Simulation summary

1. the gas-phase dissociative ionization e⁻ + Co(NO) → Co + NO⁺ + 2 e⁻: B2GP-PLYP-D3(BJ)//ωB97X-D3(BJ) (remark: not checked against measurements; the double hybrid and the other functionals disagree; a ground state's spin is unsure; lacks the spin-orbit correction) thermochemical threshold at 0 K 9.83 eV
2. O-doped asymmetric (8 -9 1 5)/(4 -3 -1 -15) grain boundary (86°) in hcp Ru, lowest arrangement found, 3.86 solute atoms per nm²: r²SCAN (remark: not checked against measurements; the solute changed the boundary's structure; a lower structure may exist) mean solute segregation energy relative to the most stable bulk Ru site (negative for binding) -2.80 eV
3. amorphous In-Zn-O with In:Zn = 1:2, O atom (bonded to 1 In and 3 Zn; 2.90 Å from the defect) at an O vacancy (charge 0; the missing O was bonded to 2 In and 2 Zn; nearest metals Zn at 1.7 Å, In at 1.8 Å, In at 2.1 Å, Zn at 2.9 Å and Zn at 3.5 Å): HSE06 on r2SCAN geometries (remark: such values missed their lab check; a learned potential made the glass; it may ionize in a larger cell; the sign means little, as η is near 1) ¹⁷O NMR quadrupolar coupling parameter C_Q -2.87 MHz
4. Ti(NMe2)4 adsorbed on bare cubic TaN(100), distorted, coverage 0.65 per nm², intact: r2SCAN+rVV10 (remark: partly dissociated, with a bond stretched by over 18%; the thin slab distorts; the surface is metastable, as it has a lower form) shortest N-Ta bond length between adsorbate and surface 2.22 Å, shortest Ti-N bond length between adsorbate and surface 1.98 Å, largest adsorption-induced change in Ti-N bond length 0.378 Å, largest adsorption-induced change in C-N bond length 0.028 Å, largest adsorption-induced change in C-H bond length -0.012 Å
5. a-SiO2 (4.1 OH/nm²), reaction [CH3O3S]* + HfCl4 → Cl* + [CH3O3S]HfCl3 at a full inhibitor layer of methanesulfonic acid (bound by MeSO3H + OH* → CH3SO3* + H2O; 3.4 per nm²), less one molecule per cell,, 1.45 nm² cell: optB88-vdW//r2SCAN+rVV10 (remark: not checked against measurements; one patch of a glass that a learned potential made; the slab has a lower form) E(adsorbed products) − E(separated reactants) -0.74 eV
6. unsupported 6-cation-layer (001) slab cleaved from ferroelectric o-ZrO2 (Pca21), polar axis c, with 1 × (NH2⁻ added on the positive face and H⁺ added on the negative face) per 27 Å² cell: r2SCAN+rVV10 (remark: not checked against measurements) γ_surf (mean of both faces, relative to the crystal and free NH3 at 0 K) 1.58 J/m^2, relative energy (references: bulk monoclinic P21/c and free NH3, 0 K) 473.5 meV per cation, relative energy of the parent bulk polymorph, referenced to bulk monoclinic P21/c 34.8 meV per cation
7. ZnSe, F_i defect, in the growth that favours it most, with chemical potentials relative to the elements of -3.05 eV for F: r2SCAN with HSE06 band edges (remark: a lower state may be missing; not checked against measurements) E_form at the VBM (q = +1) 1.59 eV, E_form at the VBM (q = -1) 2.20 eV, formation energy with the Fermi level at midgap 0.99 eV
8. iPr-amd* + NH3* → HiPr-amd* + NH2* on the Co(0001) surface, HiPr-amd: N,N'-diisopropylacetamidine, iPr-amd: N,N'-diisopropylacetamidinate: harmonic transition-state theory on rev-vdW-DF2 (remark: this method missed its lab check on barriers) log₁₀(k_1/s⁻¹), forward step, per site with θ = 1 for each adsorbed reactant, T = 200 °C 2.5, log₁₀(k_1/s⁻¹), forward step, per site with θ = 1 for each adsorbed reactant, T = 300 °C 4.1, log₁₀(k_1/s⁻¹), forward step, per site with θ = 1 for each adsorbed reactant, T = 400 °C 5.2, log₁₀(k_−1/s⁻¹), reverse step, per site with θ = 1 for each reacting adsorbate, T = 300 °C 8.1
9. bare TiN(100), reaction [C4H7O]* + Ru(PhEt)(Et-chd) → [C4H7O]Ru(PhEt)* + Et-chd (Ru(PhEt)(Et-chd) = (1-ethyl-1,4-cyclohexadiene)(ethylbenzene)ruthenium) at a full inhibitor layer of butanal (bound by butanal → C4H7O* + ½ H2; 5.6 per nm²), less one molecule per cell,, 1.78 nm² cell, gas at 10 Pa: transition-state theory on rev-vdW-DF2//r2SCAN+rVV10 (remark: not checked against measurements; from a constrained structure, not a true saddle; the true top may be higher; with estimated vibrations) activation energy for reaction out of the adsorbed state from the Arrhenius equation at 250 °C 3.03 eV, log10 of the rate constant from the adsorbed state in s⁻¹ at 250 °C -15.3, log10 of the reaction probability at 250 °C -29.9
10. Si vacancy close to the interface of a Si0.75Ge0.25 epilayer pseudomorphically strained to Si(001), 7.5 Å into the Si from interface 1, at a site bonded to 4 Si: r²SCAN (remark: one site in one model; the same calculation in HSE06 missed its lab check) effective correlation energy U for defect charge q = +1 0.09 eV, effective correlation energy U for defect charge q = 0 0.45 eV, effective correlation energy U for defect charge q = -1 0.13 eV
11. gas-phase ion-pair formation e⁻ + AlCl2(dmae) → AlCl2⁻ + dmae⁺ (rearranged) + e⁻, dmae: 2-dimethylaminoethoxo: r2SCAN-D4//ωB97X-D3(BJ) (remark: not checked against measurements) thermochemical threshold at 0 K 8.80 eV
12. elementary step CH2NH2* → CHNH2* + H* on the Si-terminated (011) surface of PtSi (axes b < a < c): harmonic transition-state theory on RPBE//rev-vdW-DF2 log10(k_f/s⁻¹) at 200 °C 2.8, log10(k_f/s⁻¹) at 300 °C 4.7, log10(k_f/s⁻¹) at 400 °C 6.1, log₁₀(k_−1/s⁻¹), reverse step, per site with θ = 1 for each reacting adsorbate, T = 300 °C 3.9
13. monoclinic HfO2, space group P21/c, doped with iron (12.5% of cation sites) and containing 3.12% compensating oxygen vacancies, stress-free, one quasi-random Hf28Fe4O62 cell: HSE06 (remark: not checked against measurements) computed energy band gap (counting any defect levels) 3.75 eV
14. neutral O atom interacting with a neutral Nb atom in vacuum, lowest electronic state found, relative to the separate atoms: scalar-relativistic PBE0 (remark: not checked against measurements) interaction energy at a separation of 0.45 Å 909.2 eV, interaction energy at a separation of 0.5 Å 676.2 eV, interaction energy at a separation of 0.6 Å 384.7 eV, interaction energy at a separation of 0.7 Å 215.6 eV, interaction energy at a separation of 0.8 Å 118.7 eV, interaction energy at a separation of 0.9 Å 64.49 eV
15. aqueous [Ru(HO2)3(H2O)3], octahedral, doublet, ligand bound by 3 O, protonated at O ×3; ligand, in any protonation state: peroxide: B3LYP-D4/C-PCM with no outer waters shortest ruthenium–ligand oxygen bond distance 1.929 Å, longest bond length from Ru to the ligand's O 1.980 Å, shortest bond distance between ruthenium and an aqua ligand 2.122 Å, maximum Ru–O(water) bond length 2.185 Å
16. dissociation of adsorbed BH2OC(CF3)(CHC(CF3)(O)) into adsorbed BHOC(CF3)(CHC(CF3)(O)) and an adsorbed H atom on the (211) surface of Ir: optB88-vdW//rev-vdW-DF2 (remark: the same calculation in rev-vdW-DF2 missed its lab check; the barrier may be far too high, as the path may not begin at the reactant's lowest pose) saddle-point energy with respect to the gaseous reactant -2.30 eV
17. monoclinic HfO2 (P21/c), C on O's site next to S on O's site, charge -2, on the O site with 4 Hf at 2.14 to 2.25 Å and the O site with 3 Hf at 2.04 to 2.14 Å, atom: C with 4 Hf at 2.09 to 2.17 Å and 2 O at 2.61 to 2.69 Å, part of the defect: r2SCAN ΔSCF (remark: such values missed their lab check) C 1s XPS chemical shift vs. interstitial C (q = +4) -12.33 eV, C 1s BE shift due to initial-state effects, relative to the C_i defect at q = +4 -10.82 eV, final-state contribution to the C 1s core-level shift relative to interstitial C in charge state +4 -1.51 eV
18. gaseous SnFI3, name: fluorotriiodotin: B2GP-PLYP-D3(BJ)//ωB97X-D3(BJ) (remark: not checked against measurements) vertical IE 9.89 eV, adiabatic ionization energy (AIE) 9.48 eV, EA_ad 2.74 eV
19. a-WO3 surface (4.1 OH nm⁻²) representing the native oxide of tungsten, tricarbonyl(trimethylenemethane)ruthenium adsorbed on a full inhibitor layer of (dimethylamino)trimethylsilane (bound by SiMe3(NMe2) + H* → SiC3H9* + C2H7N; 2.7 per nm²), less one molecule per cell,, 1.46 nm² cell: transition-state theory on optB88-vdW//r2SCAN+rVV10 (remark: not checked against measurements; one patch of a glass that a learned potential made; with estimated vibrations) Arrhenius parameter E_a of molecular desorption at 250 °C 0.82 eV, log10 of the first-order rate constant for molecular desorption in s⁻¹ at 150 °C 7.7, log10 of the first-order rate constant for molecular desorption in s⁻¹ at 250 °C 9.6, log10 of the first-order rate constant for molecular desorption in s⁻¹ at 350 °C 10.9
20. substitutional aluminum (Al_In) with additional hydrogen near the a-HfO2/a-In3GaZn2O8 heterointerface, 1.5 Å into the amorphous In3GaZn2O8 from interface 1: HISS (remark: one site in one model; one charge is only metastable; the passivant doesn't stay bonded at the defect; its depth differs with its charge; the same calculation in HSE06 missed its lab check) +1/0 trap level above the valence band edge of amorphous In3GaZn2O8 6.38 eV
21. amorphous In-Ga-Zn oxide (In:Ga:Zn = 1:1:4), O atom (bonded to 1 In and 2 Zn at 1.90 to 2.10 Å), defect-free, quenched sample 1: r²SCAN (remark: such values missed their lab check; a learned potential made the glass) ¹⁷O NMR quadrupolar coupling parameter C_Q 3.58 MHz, asymmetry parameter of the nuclear quadrupole interaction 0.29
22. Si2N2O (Cmc21), Cu on Si's site, charge +1, spin 2, about C1 symmetry, nucleus: Cu with 1 O at 1.78 Å and 3 N at 1.85 to 1.97 Å, part of the defect and with the most spin: r2SCAN on HSE06 geometries (remark: not checked against measurements) ⁶³Cu quadrupole coupling constant C_Q 25.5 MHz
23. bare Cu(111), reaction [C6H13S]* + Ru(EtCp)2 → EtCp* + [C6H13S]Ru(EtCp) (Ru(EtCp)2 = bis(ethylcyclopentadienyl)ruthenium) at a full inhibitor layer of hexanethiol (bound by HexSH → C6H13S* + ½ H2; 6.1 per nm²), less one molecule per cell,, 1.48 nm² cell, gas at 10 Pa: transition-state theory on r2SCAN+rVV10 (remark: not checked against measurements; a lower path may exist; an inhibitor lifts off the surface, over an unknown barrier; from a constrained structure, not a true saddle; the final products' energy is unknown; with estimated vibrations) log10 of the net turnover frequency in s⁻¹ at 150 °C, neglecting competing reactions -64.6, log10 of the net turnover frequency in s⁻¹ at 250 °C, neglecting competing reactions -52.4, log10 of the net turnover frequency in s⁻¹ at 350 °C, neglecting competing reactions -44.0
24. the reactant complex of the gas-phase oxidative addition Rh(C2H4)Cp + CH4 → RhH(C2H4)(CH3)Cp, singlet: ωB97X-D3(BJ) entropy difference ΔS vs. free reactants (298 K, 1 bar) -125.3 J/(mol K), overall charge on the first reactant's atoms by Hirshfeld (stockholder) partitioning -0.04 e